According to DFT-PBEsol, Ti4CoHg3 in P4/mmm (remark: doubtful: it relaxed to a cell whose proportions differ from the given one's by over 8%) has a minimum optical phonon frequency ω_min at the Γ point (imaginary modes negative) of 31.63 1/cm.
According to DFT-HSE06, Ba2PbScTi2O9 in #164 has a minimum optical phonon frequency ω_min at the Γ point (imaginary modes negative) of -80.73 1/cm.